Computed values

Q³ α-cristobalite SiO$_2$(101) surface (4.9 SiOH nm⁻²), band of the bend of OH bonded to Hf and Si (one mode per cell) at the reacting site after the step O-H* + Hf(NEt2)4 → O-Hf(NEt2)3* + HNEt2, A$_{cell}$ = 1.6 nm²
functional: r2SCAN+rVV10
remark: not checked against measurements; the product may have lower forms
IR intensity per cell with the field normal to the surface: 20 km/mol

a-InGaZnO$_4$ surface at a coverage of 6.9 OH/nm², band of the O-H stretch of OH bonded to Ga and In (one mode per cell) at the reacting site after the step O-H* + AlMe3 → O-AlMe2* + CH4, A$_{cell}$ = 1.2 nm²
functional: rev-vdW-DF2
remark: not checked against measurements; one small patch, and a learned potential made the glass; the product may have lower forms
IR intensity per cell with the field normal to the surface: 22 km/mol